Simulation summary

[r²SCAN] Ba6IrPtAu2 (space group R3, #146): barium 5d density of states at the Fermi energy per eV per barium atom = 0.66, iridium 5d density of states at the Fermi energy per eV per iridium atom = 0.19, platinum 5d density of states at the Fermi energy per eV per platinum atom = 0.077, gold 5d density of states at the Fermi energy per eV per gold atom = 0.025
[r2SCAN+rVV10] Rb3Sc2PaS6 (space group C2/m): scandium 3d density of states at the Fermi energy per eV per scandium atom = 1.25, protactinium 6d density of states at the Fermi energy per eV per protactinium atom = 0.58, protactinium 5f density of states at the Fermi energy per eV per protactinium atom = 1.49, sulfur 3p density of states at the Fermi energy per eV per sulfur atom = 0.048
[r²SCAN] Y4Pd12Ga (space group Im-3m, #229): yttrium 4d density of states at the Fermi energy per eV per yttrium atom = 0.13, palladium 4d density of states at the Fermi energy per eV per palladium atom = 0.047, gallium 4s density of states at the Fermi energy per eV per gallium atom = 0.036, gallium 4p density of states at the Fermi energy per eV per gallium atom = 0.28
[r²SCAN] TiFeCo2 (space group P4/mmm, #123): titanium 3d density of states at the Fermi energy per eV per titanium atom = 0.99, iron 3d density of states at the Fermi energy per eV per iron atom = 0.49, cobalt 3d density of states at the Fermi energy per eV per cobalt atom = 0.22
[r²SCAN] CaLa2YFe (space group P4/mmm, #123): calcium 3d density of states at the Fermi energy per eV per calcium atom = 0.48, lanthanum 5d density of states at the Fermi energy per eV per lanthanum atom = 0.85, lanthanum 4f density of states at the Fermi energy per eV per lanthanum atom = 0.10, yttrium 4d density of states at the Fermi energy per eV per yttrium atom = 0.90, iron 3d density of states at the Fermi energy per eV per iron atom = 0.38
[r²SCAN] Zr6CO2N3 (space group C2/m): zirconium 4d density of states at the Fermi energy per eV per zirconium atom = 0.59, carbon 2p density of states at the Fermi energy per eV per carbon atom = 0.11, oxygen 2p density of states at the Fermi energy per eV per oxygen atom = 0.090, nitrogen 2p density of states at the Fermi energy per eV per nitrogen atom = 0.11
[r²SCAN] Ta2Ru3Ga (space group P4/mmm, #123): tantalum 5d density of states at the Fermi energy per eV per tantalum atom = 0.81, ruthenium 4d density of states at the Fermi energy per eV per ruthenium atom = 0.57, gallium 4s density of states at the Fermi energy per eV per gallium atom = 0.058, gallium 4p density of states at the Fermi energy per eV per gallium atom = 0.047
[r²SCAN] LaCoGa (space group C2/m, #12): lanthanum 5d density of states at the Fermi energy per eV per lanthanum atom = 0.29, lanthanum 4f density of states at the Fermi energy per eV per lanthanum atom = 0.079, cobalt 3d density of states at the Fermi energy per eV per cobalt atom = 0.82, gallium 4s density of states at the Fermi energy per eV per gallium atom = 0.018, gallium 4p density of states at the Fermi energy per eV per gallium atom = 0.47